formula  case  functional  remark  transition level below conduction band (+1/-1) [eV]
F on O's site in amorphous In-Ga-Zn oxide (In:Ga:Zn = 5:1:3)  at an O site originally bonded to Zn at 1.90 Å, Zn at 2.10 Å, In at 2.11 Å, In at 2.15 Å  HSE06 (relaxed in HSE06)  a learned potential made the glass; not checked against measurements; one site in one model  -1.37